- amorphous InGaZnO_x (In/Ga/Zn molar ratio 10/1/1), nearest metal to an H on metal at an O vacancy holding one H (charge -1; with two electrons trapped on metals): HSE06 on r²SCAN geometries (remark: such values missed their lab check, which had only other elements; a learned potential made the glass; most sites may ionize in a larger cell; some sites include a lasting rearrangement of the glass; most sites are probably less stable than at charge +1) mean abs(C_Q) of ¹¹⁵In over 7 sites where the atom is In 217 MHz, smallest ¹¹⁵In NMR quadrupolar coupling magnitude C_Q among 7 sites where the atom in question is indium 122 MHz, magnitude of the ¹¹⁵In NQCC C_Q, highest of 7 In-occupied sites 320 MHz, 1σ spread in the magnitude of C_Q(¹¹⁵In) across 7 In sites 78 MHz
- amorphous In-Zn oxide (In:Zn = 1:5), metal with a share of the trapped electrons at interstitial H (charge -1; with two electrons trapped on metals): LAK on r²SCAN geometries (remark: such values missed their lab check, which had only other elements; a learned potential made the glass; most sites may ionize in a larger cell; some sites include a lasting rearrangement of the glass; most sites are probably less stable than at charge +1) mean abs(C_Q) of ¹¹⁵In over 5 sites where the atom is In 243 MHz, smallest ¹¹⁵In NMR quadrupolar coupling magnitude C_Q among 5 sites where the atom in question is indium 122 MHz, magnitude of the ¹¹⁵In NQCC C_Q, highest of 5 In-occupied sites 331 MHz, 1σ spread in the magnitude of C_Q(¹¹⁵In) across 5 In sites 99 MHz